Computed values

Be4TeSe3 (I-42m, no. 121) by vdW-DF-cx => crystal density 4.51 g cm⁻³, E_hull (compound itself excluded from the hull) 23 meV per atom
Cs3Tl2Cl9 (P-3m1, no. 164) by r2SCAN+rVV10 => crystal density 4.41 g cm⁻³, E_hull (compound itself excluded from the hull) 15 meV per atom, E_coh 2.98 eV/atom